Calculated properties

When tetragonal RbKMgH4 (rubidium potassium magnesium hydride) in I4mm is calculated with PBEsol, the E_f is -0.3 eV atom⁻¹.
When a neutral Ga vacancy (11-fold site) in Pt6Ga8Si in R-3 (30-atom cell) is calculated with r2SCAN, the average outward displacement of the defect's nearest neighbors is -0.078 Å and the largest host-atom relaxation distance is 0.275 Å.
When monoclinic ordered Sc0.625In0.375N in P2/m is calculated with r2SCAN, the length of lattice vector a is 6.412 Å, the unit-cell parameter b is 3.237 Å and the c-axis lattice parameter is 9.133 Å.
We ran PBEsol on a (010)-oriented surface of orthorhombic MgTe2 (magnesium telluride) in Pnnm (d_slab = 14.1 Å) and found that its VBM depth below vacuum is 4.7 eV.
We ran LDA on O substituting for N in Ti6N in P-31m (1 in 4) (remark: doubtful: it includes the strain energy of another functional's geometry) and found that its energy of substitution is -1.8 eV.
We ran r2SCAN on a neutral niobium-on-gallium antisite in tetragonal Nb-Mo-Ga compound Nb2MoGa2 in P4/mbm (30 atoms per supercell) and found that its average outward displacement of the defect's nearest neighbors is 0.070 Å and its largest host-atom relaxation distance is 0.193 Å.
When a (110) film of Sc-Pd compound ScPd (ca. 9 Å thick) is calculated with HSE06, the N(E) within ~0.2 eV of EF is 0.612 states/eV per atom.
When aluminum incorporated on the tin sublattice in trigonal U-Ru-Sn compound URuSn in P31m (sublattice concentration 1/9) is calculated with r2SCAN, the N(E) within ~0.4 eV of EF is 1.040 states/eV per atom, the spin polarisation in the vicinity of the Fermi level is 40.12 %, the total magnetization of the cell is 17.46 Bohr magnetons and the maximum local spin moment is 2.076 Bohr magnetons.
When a neutral Hf-on-Mg antisite (site 1 of 3) in Mg5HfAu6 in P-1 (24-atom cell, from the pure elements) is calculated with HSE06 (remark: doubtful: it includes the strain energy of another functional's geometry), the defect formation energy is 0.6 eV.
We ran r2SCAN on lanthanum incorporated on the barium sublattice in orthorhombic Ba-Pd-In-Al compound BaPd2InAl in Cmme (sublattice concentration 1/6) and found that its N(E) within ~0.4 eV of EF is 0.515 states/eV per atom.
We ran r2SCAN on In substituting for Al (site 2 of 2) in D022 TaAl3 in I4/mmm (1 in 27) and found that its energy of substitution is 1.1 eV.
When the (110) surface of wolframite-type ScTaO4 in P2/c (11.0 Å film) is calculated with HSE06, the calculated lowest direct bandgap is 4.912 eV.
We ran MS0 on scandium incorporated on the niobium sublattice in tetragonal Ti-Ta-Nb-Co compound TiTaNb2Co8 in P-4m2 (sublattice concentration 1/4) (remark: doubtful) and found that its total magnetization of the cell is 18.01 Bohr magnetons.
We ran WC on chlorine incorporated on the sulfur sublattice in hexagonal KLiS (potassium lithium sulfide) in P63/mmc (sublattice concentration 1/8) (remark: doubtful) and found that its total magnetization of the cell is 0.111 Bohr magnetons and its maximum local spin moment is 0.001 Bohr magnetons.
We ran HISS on TiIrSi in P31m (remark: doubtful: the average over energy may be far from the value at the Fermi level itself, and can even change the other way) and found that its N(E) within ~0.4 eV of EF is 0.315 states/eV per atom.
When rhombohedral Ba-Ca-Mg-Sn compound BaCa2Mg2Sn2 in R-3m is calculated with PBEsol, the lowest zone-centre optic mode frequency (negative when imaginary) is 66.52 cm-1.